With HSE06-D3(BJ)//r²SCAN+rVV10, we obtain for the reaction Si-H* + SiH4 → Si-SiH3* + H2 (ligand exchange on a hydrogen-ended surface) on H-terminated Si(100)-(2×1) with one H per dimer atom (1.18 nm² surface cell) (remark: its k-points omit Γ, so the gap may be too wide) a lowest unoccupied level of the slab (after the step, with any gaseous product gone, relative to vacuum) of -3.39 eV.